First-principles data

1. hexagonal BaCuSb (space group P6$_{3}$/mmc), r2SCAN-optimized geometry: r2SCAN+SOC + Boltzmann transport with a constant relaxation time (remark: the same calculation in r2SCAN missed its lab check on Hall coefficients for a constant mean free path; without dispersion, so weakly bound layers or chains may lie too far apart; its Fermi surface is small, so slight doping could change this greatly; it has a gap, or nearly one, in some functional, so may be no metal; the mean Hall coefficient's sign depends on the scattering that is assumed; so anisotropic that a polycrystal's value can lie far from the mean) ordinary Hall coefficient R$_{0}$ at 295 K in a weak field parallel to a (negative for electron-like carriers) 176 ×10⁻¹⁰ m³/C, ordinary Hall coefficient R$_{0}$ in the low-field limit (T = 295 K, H ∥ c, negative for electrons) 432 ×10⁻¹⁰ m³/C, directionally averaged low-field Hall coefficient R$_{0}$ at T = 295 K 261 ×10⁻¹⁰ m³/C